Calculated properties

crystal & space group & system & method & remark & substitution energy [eV] \\
\hline
MnSb$_2$Te$_4$ & #2 & $\mathrm{Cr_{Mn}}$ (site 2 of 2), site fraction 1/4 & PBEsol & not the ground state & 0.17 \\
InGa$_2$As$_3$ & #20 & $\mathrm{Mg_{In}}$, site fraction 1/4 & PET-OMAD-S+D3(BJ) (machine-learned potential) & - & -0.10 \\
La$_2$Te$_3$MoO$_{12}$ & #62 & $\mathrm{Sb_{Te}}$ (6-fold site), site fraction 1/12 & r2SCAN & - & 0.24 \\
Pb2SnSe2Te & P-3m1 & Bi substituting for Te, 1 in 4 & PET-OMAD-S (machine-learned potential) & - & 1.20 \\
ZrNiCuSi2 & I-4m2 & Nb substituting for Zr, 1 in 5 & r2SCAN & - & 1.42 \\
SrPdSn$_3$ & #107 & $\mathrm{Ca_{Sr}}$, site fraction 1/5 & PBEsol & - & 0.48 \\
hexagonal Bi₂Ge₃O₉ & P6₃/m & substitutional Ir on the Bi site, 1 in 4 & PBEsol & - & 4.87 \\
stannite Cu$_2$ZnSnS$_4$ & - & $\mathrm{Mo_{Zn}}$, site fraction 1/5 & PBEsol & - & 2.06 \\